Calculated properties

[DFT-PBEsol] Ag2AlLi [Fm-3m, No. 225]: stiffness matrix element C44 = 63.53 GPa, Voigt-Reuss-Hill Poisson ratio ν_VRH = 0.310, vL (polycrystal) = 4.466 km/s, transverse elastic wave velocity in the polycrystal = 2.344 km/s, θD^el = 315.3 K
[PET-OMat-S (machine-learned potential)] Ni2PdRu2Si10 [R3m, No. 160]: stiffness matrix element C44 = 33.03 GPa, Voigt-Reuss-Hill Poisson ratio ν_VRH = 0.417, vL (polycrystal) = 5.790 km/s, transverse elastic wave velocity in the polycrystal = 2.186 km/s, θD^el = 301.5 K